[PBE0] Ba2SnTiO6 [Fm-3m]: theoretical largest energy gap near the Fermi level = 4.943 eV, theoretical electronic gap between occupied and empty levels = 4.943 eV
[PBE0+D3(BJ)] Hf2N2O(100) surface [C2/m], 17.8 Å thick film: ionization potential = 5.75 eV
[HSE06@PBE] Pb3SnO4 [Pm]: theoretical min. direct gap = 2.384 eV
[PET-OMAD-S+D3(BJ) (machine-learned potential)] Sb6S2Se3Te4 [P1], I substituting for Te (site 4 of 4), 1 in 8: ΔE_sub = -0.33 eV